| Compound | Theory | Valence band step from MgF2 to GeTe [eV] | Conduction band step from MgF2 to GeTe [eV] |
|---|---|---|---|
| Fm-3m GeTe(100) on P42/mnm MgF2(100) | r2SCAN+rVV10 with HSE06 band edges | 6.88 | -2.47 |